First-principles data

Crystal, Symmetry, Method, Remark, Top optical phonon [cm-1]
Ge4 S2 Se1 Te1, #8, r²SCAN, doubtful: it relaxed to a cell whose proportions differ from the given one's by over 8%; without LO-TO splitting, 272